Simulation summary

## interstitial oxygen at the asymmetric 48.9° Σ51 boundary (1 -4 0)/(-10 -2 7) in body-centred cubic molybdenum, site ranked 10 of 121 by stability with a machine-learned interatomic potential (1 = most stable), 0.81 solute atoms/nm²
r2SCAN results
remark: the solute changed the boundary's structure
shortest O–Mo interatomic distance: 2.07 Å
oxygen solute charge by Bader partitioning: -1.25 e
O solute Voronoi volume: 11.4 Å³

## C3≡Si• dangling bond near the SiO2/4H-SiC(1-100) interface, 0.2 Å into the 4H-SiC from interface 1, total charge 0, reaction: Si• + H2 → Si-H + H
HISS results
remark: one path at one site in one model; the end was held apart, and is no minimum; the same calculation in HSE06 missed its lab check
ΔE_rxn: 0.91 eV

## amorphous InGaZnO_x (In/Ga/Zn molar ratio 4/1/1), In atom (neighbours O at 2.02, 2.06, 2.08 and 2.09 Å; nearest metal Ga at 3.24 Å), undefected host, quenched structure no. 4
r2SCAN results
remark: not checked against measurements; a learned potential made the glass
initial-state In 1s core-level binding energy shift relative to the In average in the defect-free film: 0.37 eV

## amorphous Ga-Zn oxide (Ga:Zn = 1:1), O atom (bonded to 1 Ga and 2 Zn; 2.77 Å from the defect) at an O vacancy (charge +2; the missing O was bonded to 2 Ga and 2 Zn; nearest metals Ga at 1.8 Å, Ga at 2.4 Å, Zn at 2.5 Å, Zn at 2.8 Å and Zn at 2.8 Å)
LAK on r2SCAN geometries results
remark: such values missed their lab check; a learned potential made the glass; includes a lasting rearrangement of the glass
NQCC C_Q for ¹⁷O: 4.87 MHz

## bulk solid ZnO (space group P63mc), etch reaction ZnO(s) + 2 HCl(g) + N2H4(g) → ZnCl2(N2H4)(g) + H2O(g)
RPBE//r2SCAN+rVV10 results
remark: only r2SCAN+rVV10 has a lab check's verdict
overall reaction energy, normalised to the number of atoms removed: -1.51 eV

## Cu2O(100) with 5.6 bridging OH per nm² (a model of copper's native oxide), reaction O-H* + MoF6 → O-MoF5* + HF, 1.43 nm² cell, gas at 10 Pa
transition-state theory on HSE06-D3(BJ)//r2SCAN+rVV10 results
remark: r2SCAN+rVV10 missed its lab check on sticking probabilities; a spin crossing wasn't calculated; a structure isn't fully relaxed; an electron probably moves on adsorption; its electronic state is in doubt; the adsorbed molecule is an ion
log₁₀ of the net reaction rate per surface site (s⁻¹) at 150 °C, side reactions ignored: 4.1
log₁₀ of the net reaction rate per surface site (s⁻¹) at 250 °C, side reactions ignored: 4.2
log₁₀ of the net reaction rate per surface site (s⁻¹) at 350 °C, side reactions ignored: 4.2
log₁₀ of the net reaction rate per surface site (s⁻¹) at 450 °C, side reactions ignored: 4.1

## Ru(acac)(CO) adsorbed on Al-terminated RuAl(100), acac: acetylacetonate
r2SCAN+rVV10//rev-vdW-DF2 results
remark: the same calculation in rev-vdW-DF2 missed its lab check
formation energy (reference phases: Ru(s), CH4(g), H2O(g), H2(g)): 5.35 eV

## one Ru adatom on 6% biaxially tensile-strained free-standing monolayer 1H-MoS2 with two S vacancies, one on each face, as near as they can be
HSE06+rVV10 on r2SCAN+rVV10 geometries results
remark: the same calculation in r2SCAN+rVV10 missed its lab check
binding energy at the most stable site, relative to the free atom (positive = bound): 6.53 eV
relative energy of the permeation transition state (reference: isolated atom): -6.14 eV
energy at the most stable site relative to an adatom on the pristine sheet: -3.51 eV
ΔE_TS for passing through the sheet (ref. adatom on pristine sheet): -3.12 eV

## gas-phase reaction ZrCp(NMe2)3 + NH3 → ZrCp(NH2)(NMe2)2 + HNMe2
r2SCAN-D4//PBE0-D3(BJ) results
remark: not checked against measurements; the barrier from the reactants' complex may be much higher
one-step barrier height in enthalpy at 298 K with respect to the free reactants: 16.5 kJ mol⁻¹

## the aqueous equilibrium [Co(H2O)6]²⁺ + C6H4N3⁻ ⇌ [Co(C6H4N3)(H2O)5]⁺ + H2O, ligand, in any protonation state: benzotriazole
r2SCAN-D4/SMD//B3LYP-D4 with no outer waters results
remark: the same calculation in ωB97M-V/SMD missed its lab check; the method's mean absolute error on like measurements is 8.8 log units
log K for binding at 25 °C: 8.5

## a Si dangling bond (backed by two Ge and one O) near the interface of HfO2/SiO2 on Si0.75Ge0.25(001) strained to Si, 0.4 Å into the Si0.75Ge0.25 from interface 4, the lower (001) face of Si0.75Ge0.25 against SiO2, total charge -1, reaction: Si-H → H in one of that atom's back bonds
r2SCAN results
remark: one path at one site in one model; only H's modes are counted, with one too many at the saddle; the same calculation in HSE06 missed its lab check
ZPE correction to E_a,fwd with ordinary hydrogen (protium): -0.041 eV
ΔE_ZPE‡ (forward, D): -0.029 eV
ZPE correction to the reverse activation energy (H): -0.005 eV
ZPVE correction to the reverse reaction barrier with D: -0.003 eV
reaction-energy shift from zero-point motion for ¹H: -0.037 eV
ZPE correction to ΔE_rxn with D in place of H: -0.026 eV

## bare C54-TiSi2(001), surface Ti atom (bonded to H and 8 Si, and to C and Pt of the adsorbate; level with the adsorbate-free surface's top heavy atom) beside reacted Pt(MeCp)Me3 (split into C3H9Pt (on Si and Ti) and C6H7 (on Ti)), coverage 0.64 per nm²
r2SCAN ΔSCF on r2SCAN+rVV10 geometries results
remark: its lab check passed, but had no case like this; the thin slab distorts; the surface is metastable, as it has a lower form; other products may be lower
Ti 2p3/2 core-level shift with respect to the substrate line: 0.59 eV
initial-state component of the Ti 2p3/2 binding energy shift with respect to the substrate line: 0.94 eV
final-state (screening) contribution to the Ti 2p3/2 binding energy shift from the substrate line: -0.35 eV

## gas-phase negative ion formation via e⁻ + GaHFCl → GaHF + Cl⁻
ωB97M-V//ωB97X-D3(BJ) results
remark: not checked against measurements
reaction threshold energy from thermochemistry at 0 K: 0.74 eV

## bare tetragonal W2N(001), of the β-Mo2N type, reaction RuO4 → RuO3* + O*, 1.46 nm² cell, gas at 10 Pa
transition-state theory on optB88-vdW//r2SCAN+rVV10 results
remark: r2SCAN+rVV10 missed its lab check on sticking probabilities; a higher saddle may lie on the way; its electronic state is in doubt; other bonds change too; the saddle may be that of another motion; the slab has a lower form
Arrhenius activation energy at 250 °C, relative to the adsorbed state: 0.86 eV
log10 of the rate constant from the adsorbed state in s⁻¹ at 250 °C: 5.4
log10 of forward reaction events per site per second at 250 °C, disregarding the reverse reaction: 4.2

## tetragonal (P42/nmc) Hf0.5Zr0.5O2 with Sc on 18.8% of the cation sites and compensating vacancies on 4.69% of the O sites, stress-free, one quasi-random Hf13Zr13Sc6O61 cell
r2SCAN+rVV10 results
remark: the tetragonal cell is distorted, and is tetragonal only on average; nearer to cubic than to tetragonal
Z*(Sc), mean: 3.94 e
Z*(Hf), mean: 5.23 e
Z*(Zr), mean: 5.33 e
Z*(O), mean: -2.64 e

## amorphous Ga-Zn oxide (Ga:Zn = 1:5), O atom (bonded to 4 Zn; 2.95 Å from the defect) at interstitial H (charge -1; as H on metal; nearest metals Zn at 1.7 Å, Zn at 2.0 Å, Zn at 2.2 Å, Zn at 3.0 Å and Ga at 3.2 Å)
HSE06 on r2SCAN geometries results
remark: such values missed their lab check; a learned potential made the glass; usually not the lowest form at this charge
NQCC C_Q for ¹⁷O: 2.47 MHz

## gas-phase dissociative electron attachment e⁻ + HfCpCl2 → HfCpCl⁻ + Cl
r2SCAN-D4//ωB97X-D3(BJ) results
remark: not checked against measurements
reaction threshold energy from thermochemistry at 0 K: 4.68 eV

## germanium (space group Fd-3m) with a substitutional boron concentration of 1.4×10²¹ atoms/cm³ (3.12 at.%), non-SOC calculation, ordered array of neutral impurities, host at its undoped r2SCAN lattice constants, conduction band edge defined at L
r2SCAN results
remark: the same calculation in HSE06 missed its lab check
optical bandgap increase of the undoped host with as many holes in a homogeneous neutralizing background: 0.935 eV
hole optical effective mass (undoped host, same hole concentration, jellium background): 0.318 m_e
bare plasma frequency ω_p of the pristine host at equal hole density in a uniform neutralising background: 2.43 eV

## I abstraction from SiI2N(C(CH3)(NCH3))(CH3)* by the Si-terminated CoSi2(111) surface to give SiIN(C(CH3)(NCH3))(CH3)* and I*
harmonic transition-state theory on rev-vdW-DF2 results
remark: this method missed its lab check on barriers
200 °C forward rate constant, log10(k/s⁻¹): 10.3
300 °C forward rate constant, log10(k/s⁻¹): 10.7
400 °C forward rate constant, log10(k/s⁻¹): 11.0
log10 of the site-normalized backward rate constant in s⁻¹ at unit coverages, 300 °C: 7.1

## TiN(001)/a-HfO2/TiN(001) stack with 5.2 extra O atoms per nm², N atom (bonded to 5 Ti at 2.04 to 2.15 Å; 3.5 Å from the defect's centre; in the electrode's outer plane) at Si on Hf's site (3.1 Å into the amorphous HfO2 from the electrode's outer plane) in a stack
LAK ΔSCF on r2SCAN geometries results
remark: atoms' shifts narrowly missed their lab check; one small model of the interface; the stack has a lower, rebuilt form
N 1s BE (vs. E_F, calibrated to one measured line): 396.29 eV
N 1s binding energy shift with respect to the average peak position within the electrode without the defect: -0.95 eV

## hydrogenated amorphous carbon (a-C:H, 36 at.% H, C96H54 cell), one H2O molecule, passing through one cell's bottleneck, a ring of 24 C, centre 1.65 Å from the closest atom of the undisturbed matrix, closest approach of H to C 1.77 Å
transition-state theory on r2SCAN+rVV10 results
remark: not checked against measurements; the glass is a bond-switching model; may hold only below about 10^3 Pa; for the intact gas, which may also react with the glass; uncertain by an order of magnitude or more; a real film may be far more permeable
log10 of that cell's dilute-gas permeability in mol/(m s Pa) at 25 °C: -26.5

## alpha-gallium sesquioxide (space group R-3c, No. 167), vacancy on Ga's site, q = -3
HSE06 results
remark: a lower structure may have been missed; this charge state may not be the stable one
vacancy–O distance (3 nearest O atoms): 2.08 Å
distance from the vacancy to the 4th to 6th nearest O atoms: 2.22 Å

## wurtzite GaN with silicon substituted on 6.25% of cation sites and a compensating cation-vacancy concentration of 2.08% of cation sites, cell and ions relaxed to zero stress, single Ga44Si3N48 SQS cell
PBEsol results
remark: not checked against measurements
thickness coupling coefficient kt²: 1.6 %

## the gas-phase dissociation ZrCl(NH2)3⁻ → ZrCl(NH2)2 + NH2⁻
ωB97M-V//ωB97X-D3(BJ) results
remark: not checked against measurements; the ion is at best metastable; a dipole-bound anion wouldn't show in this basis
reaction energy for dissociation at 0 K: 3.50 eV

## gaseous AlHBr⁻, anion of: bromohydridoaluminium
ωB97M-V//ωB97X-D3(BJ) results
ground-state spin multiplicity (2S + 1): 1

## surface reaction Al(CH3CH(CH2)CH3)(acac)(ads) → Al(CH3CH(CH2)CH3)(ads) + acac(ads) on RhAl(110) with Al/Rh termination, acac: acetylacetonate
harmonic transition-state theory on rev-vdW-DF2 results
remark: this method missed its lab check on barriers; no saddle was found on the path
200 °C forward rate constant, log10(k/s⁻¹): 0.4
300 °C forward rate constant, log10(k/s⁻¹): 2.9
400 °C forward rate constant, log10(k/s⁻¹): 4.7
log10 of the site-normalized backward rate constant in s⁻¹ at unit coverages, 300 °C: 9.4

## low-density amorphous InGaZnO4 (5.53 g/cm³), 96 O atoms, undefected host, quenched structure no. 8
r2SCAN results
remark: not checked against measurements; a learned potential made the glass
average initial-state O 1s binding energy shift of the 8 atoms bonded to 2 In and 1 Zn, relative to the average over all O atoms: -0.34 eV
average initial-state O 1s binding energy shift of the 3 atoms bonded to 2 In and 2 Zn, relative to the average over all O atoms: -0.22 eV
mean initial-state O 1s BE shift of the 3 atoms with 3 In nearest neighbors (vs. the overall O mean): -0.43 eV
average initial-state O 1s binding energy shift of the 3 atoms bonded to 3 In and 1 Ga, relative to the average over all O atoms: 0.23 eV
average initial-state O 1s binding energy shift of the 8 atoms bonded to 3 In and 1 Zn, relative to the average over all O atoms: -0.15 eV
mean initial-state O 1s BE shift of the 3 atoms with 4 In nearest neighbors (vs. the overall O mean): -0.03 eV

## HCl-treated amorphous Al2O3 (bare before treatment, 2.7 HCl/nm² adsorbed), 1.11 nm² surface cell
HSE06//r2SCAN+rVV10 results
remark: a rebuilt layer, which a real surface needn't reach; one patch of a glass that a learned potential made
VBM of the upper half of the slab vs. vacuum: -8.39 eV
lowest empty level of the top half of the slab, measured from vacuum: -2.78 eV

## single Ni atom on freestanding graphene containing a C monovacancy at 2% biaxial tension
r2SCAN+rVV10 results
remark: not checked against measurements; leaving the opening costs more
through-sheet diffusion barrier from where the atom lands: 1.55 eV

## gaseous AlBr3(OMe2), name: tribromo(dimethyl ether)aluminium
B2GP-PLYP-D3(BJ)//ωB97X-D3(BJ) results
remark: not checked against measurements
vertical ionization potential: 9.84 eV
adiabatic IE: 9.29 eV
adiabatic electron affinity (AEA) with the anion as a loose complex of fragments: 0.30 eV
negative-ion vertical detachment energy (ion made up of loosely held fragments): 2.79 eV

## model native oxide of W: a-WO3, 4.1 OH nm⁻², reaction O-H* + Hf(NMe2)4 → O-Hf(NMe2)3* + HNMe2 (Hf(NMe2)4 = tetrakis(dimethylamido)hafnium) at a full inhibitor layer of (dimethylamino)trimethylsilane (bound by SiMe3(NMe2) + H* → SiC3H9* + C2H7N; 2.7 per nm²), less one molecule per cell,, at a gas pressure of 10 Pa, in a 1.46 nm² simulation cell
transition-state theory on optB88-vdW//r2SCAN+rVV10 results
remark: not checked against measurements; from a constrained structure, not a true saddle; may be too low, as electrons probably enter the slab's coarsely sampled conduction band; one patch of a glass that a learned potential made; the top may be a constrained point on the way into the layer; with estimated vibrations
log₁₀ of the net reaction rate per surface site (s⁻¹) at 150 °C, side reactions ignored: -12.1
log₁₀ of the net reaction rate per surface site (s⁻¹) at 250 °C, side reactions ignored: -10.9
log₁₀ of the net reaction rate per surface site (s⁻¹) at 350 °C, side reactions ignored: -10.0

## surface-bound NH2 on the mixed Ru/Si-terminated (110) plane of RuSi with the CsCl crystal structure, surface cell area 0.97 nm²
optB88-vdW//rev-vdW-DF2 results
remark: not checked against measurements
average formation energy per adsorbate with respect to NH3 and H2 gases, 14.4 adsorbates/nm²: 0.25 eV